Simulation summary

formula	space group	system	functional	surface energy [J/m2]
tetragonal Si2W(110) surface	No. 139	9.1-Å-thick slab	PET-OMAD-S (machine-learned potential)	2.3